Computed values

TiCoNiAl5 [I4mm] was studied in EAM (force field) (remark: doubtful: it relaxed to a cell whose proportions differ from the given one's by over 8%), where its energy of mixing from TiNi2Al5 and TiCo2Al5 in the I4/mmm structure equals 0.244 meV/atom.